{"compound": "amorphous InGaZnO4", "system": "hydroxyl's O at interstitial H (charge -1; with two electrons trapped on metals)", "method": "HSE06 on r2SCAN geometries", "remark": "such values missed their lab check; a learned potential made the glass; some sites may ionize in a larger cell; some sites aren't minima in HSE06; most sites include a lasting rearrangement of the glass; most sites are probably less stable than at charge +1", "mean magnitude of the ¹⁷O quadrupolar coupling constant C_Q over the 7 sites coordinated by 1 Ga and 1 Zn [MHz]": 5.62, "mean magnitude of the ¹⁷O quadrupolar coupling constant C_Q over the 3 sites coordinated by 1 Ga and 2 Zn [MHz]": 5.63, "mean magnitude of the ¹⁷O quadrupolar coupling constant C_Q over the 5 sites coordinated by 2 In and 1 Zn [MHz]": 5.31, "mean magnitude of the ¹⁷O quadrupolar coupling constant C_Q over the 11 sites coordinated by 1 In and 1 Ga [MHz]": 6.24, "size of the quadrupole coupling C_Q of ¹⁷O (mean over the 5 sites where it's bonded to 1 In, 1 Ga and 1 Zn) [MHz]": 5.51, "mean magnitude of the ¹⁷O quadrupolar coupling constant C_Q over the 3 sites coordinated by 1 In and 1 Zn [MHz]": 6.47}
{"compound": "alpha-quartz silicon dioxide", "space_group": "P3221", "system": "N_O–N_O center, charge +1, spin 1/2, about C1 symmetry, nucleus: O with 2 Si at 1.60 to 1.62 Å, 2.74 Å from the atom with the most spin", "method": "PBEsol on HSE06 geometries", "isotropic ¹⁷O hyperfine constant A_iso [MHz]": -3.10, "¹⁷O dipolar hyperfine coupling T (A∥ = a_iso + 2T) [MHz]": -4.73, "¹⁷O CQ [MHz]": -5.09, "Voronoi spin population of the atom [electrons]": 0.027}